the reaction Ir(C2H4)2(Cp)* → Ir(C2H4)(Cp)* + C2H4* on Ir(211) precovered with 7.7 CO per nm², 1.82 nm² cell
functional: rev-vdW-DF2
d(Ir–C) at the transition state for the bond being cleaved: 2.23 Å
absolute value of the transition-state imaginary frequency, frozen slab: 159 cm-1
net atomic Bader charges summed over the adsorbate in the transition state: 0.32 e
ΔZPE‡ (forward): 0.02 eV